half-Heusler HfPtGe (F-43m) by TASK => computed E_g^dir 1.971 eV
PbGeO4 (I-4m2) by PBEsol+D3(BJ) => volume per atom 13.0 Å³ per atom
Cu2LaSiAs (I4mm) by GGA-PBEsol => ρλ along the c-axis 24.35 10⁻¹⁶ Ω m²
BiTiS2 (P-6m2) by PET-OMat-S (machine-learned potential) => bulk modulus K 70 GPa
Al7AuLa2 (P-4m2) by OFR2 => mean density of states in a window of roughly ±0.2 eV centred on E_F 0.283 states/eV per atom
rock-salt ZnO (Fm-3m), -1.5% strain along [111], no Poisson relaxation by PBEsol+D4 => minimum optical phonon frequency ω_min at the Γ point (imaginary modes negative) 253.8 cm^-1, direction-averaged optical dielectric constant 5.337, long-wavelength index of refraction (isotropic average) 2.310, optical anisotropy Δn (n_e − n_o) -0.011; vs measured: unstrained ZnO (hexagonal, P63mc): size of the birefringence = 0.016 (at 589 nm); unstrained ZnO (wurtzite, P63mc): electronic permittivity = 3.75; unstrained ZnO (zincite, P63mc): refractive index = 2.013 (at 589 nm)
CdMg2O3 (Cmcm) by HSE06 hybrid DFT => computed band gap E_g 2.57 eV
HfRu3B (Pm-3m) by RPA@r2SCAN => formation energy per atom -0.47 eV/atom
AgAu6 (P4/mmm) by GGA-PBEsol (remark: without LO-TO splitting) => ω_max(Γ) 164 cm^-1
BiIn2YSeS3 (Pm) by r2SCAN meta-GGA (remark: without LO-TO splitting) => ω_max(Γ) 252 cm^-1
SnIn5Mg2Ni4 (P-42m) by HSE06 hybrid DFT => mean density of states in a window of roughly ±0.4 eV centred on E_F 0.382 states/eV per atom, maximum phonon frequency at Γ (simulation cell) 236.3 cm^-1, alloy formation enthalpy from the P-43m parent compounds Ni4Mg3In5 and Ni4In5Sn3 -3.366 meV atom⁻¹
In4P3As (P3m1) by PET-OMat-S (machine-learned potential) => minimum optical phonon frequency ω_min at the Γ point (imaginary modes negative) 38.85 cm^-1, directionally averaged lattice thermal conductivity κ_L at 300 K 31.51 W m-1 K-1, κ_L perpendicular to c at 300 K 33.32 W m-1 K-1, κ_ph ∥ c at 300 K 27.88 W m-1 K-1, mean κ_lat of the monoisotopic crystal at T = 300 K 31.60 W m-1 K-1
PdKCsGe2 (P-6m2), biaxially strained by +2% in the (10-10) plane by B3LYP => minimum optical phonon frequency ω_min at the Γ point (imaginary modes negative) 17.85 cm^-1
GaNi6Hf (P4/mmm) by GGA-PBEsol (remark: without LO-TO splitting) => ω_max(Γ) 269 cm^-1
Cu4ScMg (F-43m), uniaxial strain ∥ [111]: +2% by WC => mean density of states in a window of roughly ±0.2 eV centred on E_F 0.534 states/eV per atom
ZnAgLiSiSe4 (I-4) by HISS+SOC => volume per atom 23.2 Å³ per atom
TiTaAu (P4/nmm) by rev-vdW-DF2 => mean density of states in a window of roughly ±0.2 eV centred on E_F 0.924 states/eV per atom
BiPb2Sr (P4/mmm) by LAK => volume per atom 34.7 Å³ per atom
Zn4W2Ti3Sc3 (I4/mmm) by optB88-vdW => mean density of states in a window of roughly ±0.4 eV centred on E_F 1.029 states/eV per atom, spin polarization around the Fermi energy -0.21 %, maximum local spin moment 0.722 μB
TaPO5 (P4/nmm), under an applied pressure of 10 GPa by LAK => computed band gap E_g 4.54 eV
CuAuBa2 (P4/mmm) by GGA-PBEsol => bulk resistivity × MFP, basal plane 10.98 10⁻¹⁶ Ω m², ρλ along the c-axis 11.77 10⁻¹⁶ Ω m², ν_VRH 0.307, polycrystalline longitudinal elastic wave velocity v_l 2.612 km/s, polycrystalline shear wave velocity 1.377 km/s, θ_D from the mean sound velocity 148.8 K
Zr2WIn (P4/mmm) by HSE06 hybrid DFT (remark: without LO-TO splitting) => ω_max(Γ) 231 cm^-1
double perovskite TaAlSr2O6 (Fm-3m), biaxially strained by +2% in the (110) plane by r2SCAN meta-GGA => strain energy per atom 11.11 meV atom⁻¹, average in-plane normal stress (+ tensile, − compressive) 7.285 GPa
Cr4W3Nb2 (P-3m1) by r2SCAN meta-GGA (remark: doubtful) => mean density of states in a window of roughly ±0.2 eV centred on E_F 0.384 states/eV per atom